Computed values

Compound, Case, Method, Remark, Minimum incident He ion energy to reach the recoil threshold [eV], Minimum incident Ne ion energy to reach the recoil threshold [eV], Minimum incident Ar ion energy to reach the recoil threshold [eV], Minimum incident Kr ion energy to reach the recoil threshold [eV], Minimum incident Xe ion energy to reach the recoil threshold [eV], Threshold electron energy for knock-on ejection [keV]
initially adsorbate-free Cu(111) slab with F added at an areal density of 4.6 nm⁻², "recoil ejection of F from the surface, topmost F, bonded to 3 Cu atoms of the slab, initial velocity along the outward normal, 0.66 nm² supercell, T = 0 K", r2SCAN molecular dynamics, "this method missed its lab check on differences between elements' cohesive energies; the fragment may still share charge with the slab where its flight was stopped; from the kinematics of one elastic head-on hit from behind, so not a sputtering threshold", 7.23, 4.16, 4.76, 6.90, 9.41, 34.8
H-terminated Si(111) (one H per surface Si atom), "recoil ejection of H from the surface, momentum imparted along the outward normal to the topmost atom, H, held to the surface by 1 H-Si bond, 1.15 nm² surface cell at 0 K", r2SCAN molecular dynamics, "this method missed its lab check on differences between elements' cohesive energies; from the kinematics of one elastic head-on hit from behind, so not a sputtering threshold", 5.52, 19.6, 36.9, 75.5, 117, 1.63
"hydroxylated monoclinic HfO2(-111), with 2.3 terminal OH and 2.3 bridging OH per nm², then modified (OH replaced by Cl: 3.1 per nm²)", "recoil ejection of Cl from the surface, Cl recoil perpendicular to and away from the surface, site 0.28 Å below the outermost atom, 2 Cl–Hf surface bonds, cell area 1.31 nm², 0 K", r2SCAN molecular dynamics, "not checked against measurements; the fragment may still share charge with the slab where its flight was stopped; from the kinematics of one elastic head-on hit from behind, so not a sputtering threshold", 18.0, 7.09, 6.58, 7.84, 9.79, 96.7
rearranged form of amorphous SiO2 with F, "recoil ejection of F from the surface, momentum imparted along the outward normal to the topmost atom, F, held to the surface by 1 F-Si bond, 1.45 nm² surface cell at 0 K", r2SCAN molecular dynamics, "not checked against measurements; a learned potential made the glass; from the kinematics of one elastic head-on hit from behind, so not a sputtering threshold", 14.9, 8.58, 9.81, 14.2, 19.4, 69.5